First-principles data

We ran hybrid DFT (HSE06) on LiTi2Cl6 (C2/m) and found that its calculated direct gap E<sub>g</sub>^dir is 1.21 eV.
When K<sub>3</sub>DyBi<sub>2</sub>Se<sub>6</sub> (#12) is calculated with r2SCAN+rVV10, the enthalpy of formation is -1.3 eV per atom.
We ran DFT (r2SCAN) on Ba<sub>2</sub>PdPaO<sub>6</sub> (#123) and found that its V<sub>zz</sub> at the Ba nucleus is 5.03 ×10²¹ V/m², its quadrupole asymmetry parameter for barium is 0.00, its abs(C<sub>Q</sub>) for Ba is 28.7 MHz and its frequency of the uppermost Ba NQR line is 14.3 MHz.
We ran hybrid DFT (HSE06) on CuSbSe (#31) and found that its calculated E<sub>gap</sub> is 0.0 eV.
When Sc<sub>2</sub>MgS (#166) is calculated with DFT (r2SCAN), the spectral reflectance R(λ) at 450 nm is 54 %, the spectral reflectance R(λ) at 550 nm is 52 %, the spectral reflectance R(λ) at 633 nm is 51 % and the spectral reflectance R(λ) at 650 nm is 51 %.
When K<sub>2</sub>NaH<sub>2</sub>IO<sub>6</sub>·4H<sub>2</sub>O (#2) is calculated with r2SCAN+rVV10, the DOS effective mass m<sub>d</sub>* of the conduction band is 0.82 mₑ, the effective density of states at the conduction band edge at 300 K is 1.9e+19 per cm³, the energy separation between the two lowest conduction bands is 0.67 eV, the effective hole mass is 25 mₑ, the hole DOS effective mass is 12 mₑ and the 300 K effective density of valence-band states N<sub>V</sub> is 1.1e+21 per cm³.
We ran DFT (r2SCAN) on Ca8PdSn2 (C2/m) and found that its DOS at E<sub>F</sub> with SOC is 0.34 per eV per atom.
When Rh<sub>2</sub>SbAs (#11) is calculated with DFT (r2SCAN), the color coordinate L* is 76, the CIELAB red-green coordinate a* is 0.00, the CIE 1976 b* coordinate is 4 and the CIELAB chroma C* is 4.
When Pd2CuZn3 (P-3m1) is calculated with DFT (r2SCAN), the ε<sub>2</sub>^inter(0.5 eV) is 120, the ε<sub>2</sub>^inter(0.75 eV) is 31, the ε<sub>2</sub>^inter(1 eV) is 12, the ε<sub>2</sub>^inter(1.25 eV) is 5.1, the ε<sub>2</sub>^inter(1.5 eV) is 2.8 and the ε<sub>2</sub>^inter(2 eV) is 2.9.
We ran DFT (r2SCAN) on FeRh<sub>5</sub>Pd<sub>2</sub> (#139) and found that its free-carrier plasma energy without interband screening is 5.31 eV, its lowest bare plasma energy over all polarisations is 4.31 eV, its lowest volume plasmon energy E<sub>p</sub> is 8.69 eV, its localised surface plasmon Q factor (−ε<sub>1</sub>/ε<sub>2</sub>) for 633 nm light is 0.88, its solar-weighted absorptance of an optically thick sample is 21 % and its visible light transmission (VLT) through a 10 nm film is 12 %.
When Ce<sub>2</sub>Ni<sub>3</sub>PtSi<sub>4</sub> (#115) is calculated with DFT (r2SCAN), the enthalpy of formation is -0.9 eV per atom.
We ran DFT (r2SCAN) on YCoC<sub>2</sub> (#38) and found that its plasma energy ħω_p is 2.15 eV, its square root of the mean-square Fermi velocity is 2.48 ×10⁵ m/s, its resistivity–mean free path product (ρλ) is 28.5 ×10⁻¹⁶ Ω m², its ω<sub>p</sub>,min is 1.96 eV, its maximum Drude plasma frequency is 2.35 eV and its product of bulk resistivity and mean free path (ρ<sub>0λ</sub>) along the optimal axis is 21.7 ×10⁻¹⁶ Ω m².
When Cs<sub>2</sub>SrEuSb<sub>2</sub> (#115) is calculated with r2SCAN+rVV10, the V<sub>zz</sub> at the Sb nucleus is 4.08 ×10²¹ V/m², the quadrupole asymmetry parameter for antimony is 0.15, the abs(C<sub>Q</sub>) for Sb is 53.6 MHz and the frequency of the uppermost Sb NQR line is 16.0 MHz.
When Yb<sub>2</sub>SnNbO<sub>6</sub> (#12) is calculated with DFT (r2SCAN), the saturation magnetisation μ_0M_s is 0.082 T and the electron spin polarisation at ε<sub>F</sub> is -100 %.
When Sr2CuHfSe5 (Cmc21) is calculated with r2SCAN+rVV10, the cell volume per atom is 25 Å^3/atom.
When Mn<sub>3</sub>Sn(PO<sub>4</sub>)<sub>6</sub> (#1) is calculated with r2SCAN+U, the avg. Bader vol. (Mn) is 6.6 Å3, the avg. Bader vol. (Sn) is 9.1 Å3, the avg. Bader vol. (P) is 2.8 Å3 and the avg. Bader vol. (O) is 15.2 Å3.